Q: What does rev-vdW-DF2 give for WTaSeTe3 (P3m1)?
A: The a-axis lattice constant is 3.540 Å, the unit cell dimension c is 13.77 Å, the density is 9.183 g cm⁻³ and the average nearest-neighbor distance is 2.711 Å.